Simulation summary

compound; symmetry; case; theory; remark; result
substitutional nitrogen (N_O) with additional hydrogen near the a-Al₂O₃/a-InGaZn₄O₇ heterointerface; -; 6.4 Å into the amorphous InGaZn4O7 from interface 1; DFT-HSE06; "one site in one model; a metastable level; the glass itself may hold the carrier; includes a wider rearrangement of the stack; this method missed its lab check"; "trap energy ET − EV for the +2/+1 transition, with respect to the a-InGaZn₄O₇ valence band 1.99 eV; trap energy ET − EV for the +1/0 transition, with respect to the a-InGaZn₄O₇ valence band 0.59 eV"
non-crystalline Al₂O₃ with 7.2 surface OH groups per square nanometer; -; "H2O adsorbed on a full inhibitor layer of ethanol (bound by EtOH + OH* → C2H5O* + H2O; 5.4 per nm²), 1.11 nm² cell"; r2SCAN+rVV10; "one patch of a glass that a learned potential made; the reference surface relaxed to a lower form; the slab has a lower form"; "Δμz of the cell on adsorption, with z along the outward normal and positive meaning positive end outward 0.13 e Å; zero-point energy correction to the adsorption energy 0.11 eV; entropy change upon adsorption within the harmonic approximation, T = 250 °C, p = 1 bar -146 J/(mol K)"
3C-SiC (F-43m) with N on 3.7% of the C sites (1.8×10²¹ cm⁻³); -; periodic array of neutral dopants, at the undoped r2SCAN lattice, no spin-orbit coupling; TASK on r2SCAN geometries; the same calculation in HSE06 missed its lab check; theoretical Eg(doped) − Eg(undoped), taken between host-like band edges -0.035 eV
amorphous InGaZnO₄ surface carrying 6.9 × 10¹⁴ OH/cm²; -; "band of the Ga-O stretch of OH bonded to Ga (the higher in wavenumber of 2 such; one mode per cell), 1.2 nm² cell"; r2SCAN+rVV10; one small patch, and a learned potential made the glass; "d_avg of the bonds involved in the stretching mode 1.789 Å; Cartesian harmonic force constant k coupling the two atoms along their bond 19.8 eV/Å²"
α-quartz SiO₂; P3₂21; (P_Si + Zr_Si) complex, charge +1, C1 symmetry, atom: the defect's P, with 4 O as neighbours; HSE06 at r2SCAN's lattice; -; Einstein wavenumber ν̃_E in the stiffest direction with the remaining atoms held fixed 805 1/cm
ZnF₂ (bulk); P42/mnm; etch reaction ZnF2(s) + H2(g) → ZnHF(g) + HF(g); rev-vdW-DF2//r2SCAN+rVV10; only r2SCAN+rVV10 has a lab check's verdict; energy of the overall reaction per atom removed 2.39 eV
single B-for-Mo substitution 2.3 Å deep in the Mo/Si-terminated (110) slab of tetragonal MoSi₂; -; B relaxes off the site; BEEF-vdW on rescaled rev-vdW-DF2 geometries; "the same calculation in rev-vdW-DF2 missed its lab check on pure metals; metastable, as the impurity lies lower away from the site"; substitution energy of B for Mo (B referenced to gas-phase BH₃ minus 3/2 H₂, Mo to solid Mo) 3.62 eV
Ti(CH₃CH(CH₃)O)4 on Al-terminated Al₃Ti(110); -; -; rev-vdW-DF2; -; "shortest adsorbate-surface Ti-Ti bond length 2.77 Å; minimum adsorbate–surface Ti–Al distance 2.89 Å; minimum adsorbate–surface O–Al distance 1.88 Å; adsorbate C–C bond length 1.52 Å; d_max(Ti-O) within the adsorbate 2.06 Å; C–O bond length in the adsorbate 1.45 Å"
S interstitial within a freestanding 1T-PtS₂ monolayer; -; -; DFT-HSE06; "depends on the cell's size; the same atoms are lower as another defect; not checked against measurements"; binding energy of the free neutral atom to the sheet (positive if bound) -1.15 eV
an O vacancy with added F near the interface of amorphous SiO2 on amorphous InGaZnO4; -; 0.7 Å into the amorphous InGaZnO4 from interface 2; DFT-HSE06; "one site in one model; a lower structure may be missing; not checked against measurements"; "fluorine binding energy (positive when bound, relative to the free atom) for EF at the top of the valence band of amorphous InGaZnO₄ 2.40 eV; energy gain on capture of a free F atom (positive if bound), Fermi level at the centre of the a-InGaZnO₄ gap 3.71 eV; binding energy Eb referenced to an isolated F atom, positive for a bound state, for the Fermi level at the conduction band minimum of amorphous InGaZnO₄ 5.02 eV"
alpha-Zn₃P₂; -; -; rev-vdW-DF2; not checked against measurements; "ΔGf at T = 200 °C (harmonic, reference states: solid Zn, black P) -0.201 eV per atom; ΔGf at T = 300 °C (harmonic, reference states: solid Zn, black P) -0.203 eV per atom; ΔGf at T = 400 °C (harmonic, reference states: solid Zn, black P) -0.206 eV per atom"
amorphous SiO2 on rutile SnO2(101); -; model's 46 Sn atoms bonded to six O in the rutile SnO2 in a stack; PBEsol on HSE06 geometries; "atoms' shifts narrowly missed their lab check; one small model of the interface"; "mean initial-state Sn 3d binding-energy shift (relative to the mean line inside the rutile SnO2) 0.02 eV; lowest initial-state Sn 3d binding-energy shift (relative to the mean line inside the rutile SnO2) -0.63 eV; highest initial-state Sn 3d binding-energy shift (relative to the mean line inside the rutile SnO2) 0.57 eV"
rutile cell of 16 TiO₂ formula units with 2 Ti replaced with Al and 1 O atom removed; -; lowest arrangement found, (101) film clamped to the lattice of RuO2, space group P1, the ideal rutile cell's axes; DFT (LDA); "not checked against measurements; the rutile cell can't hold a distortion that may lower it; for one orientation of the dopants; the cell is polar, so this may be a frozen ferroelectric's response; undoped rutile TiO2 comes out much too soft; includes local shifts around the defects"; ionic polarization calculated from formal charges 7.8 μC/cm2
interstitial O₂ molecule in a-InZnO with In:Zn = 1:5; -; charge 0, as a triplet O2 molecule, with O bonded to In at 2.62 Å, and O bonded to Zn at 2.44 Å; DFT-r2SCAN; a learned potential made the glass; "distance between the two bonded oxygen atoms 1.219 Å; largest harmonic vibrational wavenumber with only the defect atoms free to move 1438 1/cm; Bader charge averaged over those O atoms -0.10 e"
SnO₂(110) (rutile, clean surface); -; "surface O atom (bonded to 3 Sn, and to Mo of the adsorbate; 1.5 Å below the adsorbate-free surface's top heavy atom) beside the adsorbed product of the step MoO2Cl2 → MoO2Cl* + Cl*, coverage 0.78 per nm²"; PBEsol ΔSCF on r2SCAN+rVV10 geometries; "its lab check passed, but had no case like this; the product may have lower forms"; "O 1s core-level binding energy (CLBE, from the surface's pre-adsorption vacuum level, aligned to one measured peak) 537.08 eV; ΔEB(O 1s) relative to the substrate line 0.25 eV"
aminated monoclinic HfO2(001), with 3.8 bridging NH2 and 3.8 bridging OH per nm², after adsorbing 7.6 HCl per nm²; -; removal of one surface atom as HfCl4(g), 1.05 nm² cell; RPBE//r2SCAN+rVV10; "not checked against measurements; a rebuilt layer, which a real surface needn't reach; an upper bound; the starting surface has a lower form"; ΔE_removal at the most favorable site found, with any ligands drawn from the surface 0.43 eV
reaction Mo(N(CH3)2)2* + H* → Mo(N(CH3)2)* + HN(CH3)2* on Si-terminated Mo5Si3(110); -; -; rev-vdW-DF2; "the saddle is only one stage's, and another may be higher; DFT didn't follow the whole path"; "breaking Mo-N bond distance at the TS 2.13 Å; TS N···H distance (bond formation) 1.50 Å; absolute value of the transition-state imaginary frequency, frozen slab 1190 1/cm; net atomic Bader charges summed over the adsorbate in the transition state 0.17 e; ΔZPE‡ (forward) -0.05 eV"
(2×1)-reconstructed Si(100) carrying one Cl on every dimer atom; -; "etch step (*Ge)2SiCl2 + HCl(g) → (*Ge)SiCl3 + *GeH (HCl breaking the Si-Ge back bond; once the site has reacted with 1 Cl2; Ge in place of three of the site's Si neighbours), 1.18 nm² cell"; HSE06-D3(BJ)//r2SCAN+rVV10; "r2SCAN+rVV10 missed its lab check on barriers; a lower path may exist; includes the strain of a crowded layer"; "intrinsic barrier from the adsorbed state 1.88 eV; TS energy relative to separated reactants 1.70 eV; Ea,rev 1.76 eV; overall barrier height, max(Ej − Ei) for state j after state i 1.88 eV"
clean W(110); -; "reaction [C5H7O2]* + MoF6 → F* + [C5H7O2]MoF5* at a full inhibitor layer of acetylacetone (enol) (bound by Hacac → C5H7O2* + ½ H2; 2.7 per nm²), 1.48 nm² cell, gas at 10 Pa"; transition-state theory on rev-vdW-DF2//r2SCAN+rVV10; "not checked against measurements; each molecule is taken to wait as the bound ion; from a constrained structure, not a true saddle; its electronic state is in doubt; the adsorbed precursor is ionized, so this holds only at about one per cell; the product can fall back, so it assumes a further step that takes 1 s; with estimated vibrations"; "log10 of the net turnover frequency in s⁻¹ at 250 °C, neglecting competing reactions -9.7; log10 of the net turnover frequency in s⁻¹ at 400 °C, neglecting competing reactions -10.4; log10 of the net turnover frequency in s⁻¹ at 550 °C, neglecting competing reactions -10.8"
4H-SiC; P6₃mc; (Cl_C + Si_C) complex, 4H polytype, charge +3, C1 symmetry, local vibrational mode: the highest of 2, in a phonon gap; DFT-r2SCAN; -; tilt of the defect Si atom's oscillation direction away from the c-axis 43 °
the aqueous oxidation of the Ge-Si bond of GeH(SiH3)2-SiH3 (a cluster model of SiGe) by HO2⁻; -; 3 further explicit waters, etchant at 1 mol/L, multistep oxidation; PBE0-D3(BJ)/SMD//B3LYP-D4; this method missed its lab check; "G(reactant complex) − G(separated reactants) at 25 °C 30.3 kJ mol⁻¹; ΔG‡(TS1) vs. separated reactants (Si–O formation, 25 °C) 38.4 kJ mol⁻¹; Gibbs free energy change from the isolated reactants to the first intermediate, in which the bond remains intact, at 25 °C 11.3 kJ mol⁻¹; second-intermediate free energy ΔG measured from the separate reactants at 25 °C (bond ruptured, nothing bound in its place) 13.7 kJ mol⁻¹; Gibbs energy of the third transition state relative to the separated reactants (Ge-O forms and O-O breaks, 25 °C) 47.8 kJ/mol; relative free energy of the product complex (PC) at 25 °C, with the sum of the isolated reactants set to zero -386.4 kJ mol⁻¹"
a single Ru adatom on Rh(111) with a quarter monolayer of Cl; -; -; r2SCAN+rVV10; "this method missed its lab check on metal adatoms; the adatom is metastable, as it's lower once it enters or rearranges the surface; functionals disagree on its spin; the slab's magnetism may be an artefact; the added element's arrangement is assumed"; adatom adsorption energy E_ads (gas-phase atom as zero, negative if bound) -4.799 eV
ZB GaAs; -; Hᵢ defect, charge 0, spin 1/2, about C3v symmetry, nucleus: Ga with 1 H at 1.68 Å and 3 As at 2.43 Å, 3.39 Å from the atom with the most spin; PBEsol on HSE06 geometries; "this charge is never the stable one; the isotropic part lacks core polarization"; "isotropic hyperfine parameter a(⁶⁹Ga) 795 MHz; ⁶⁹Ga anisotropic hyperfine parameter b (A∥ = a + 2b) 45.6 MHz"
wurtzite-type AlN with zinc substituted on 8.33% and silicon on 8.33% of the cation sites; -; (0001) film at +2% biaxial strain, one quasi-random Al40Zn4Si4N48 cell; r2SCAN+rVV10; -; "density (ρ) 3.444 g/cm³; effective frequency of polar phonons polarised perpendicular to c 622 1/cm; effective polar-mode frequency along the c-axis 584 1/cm"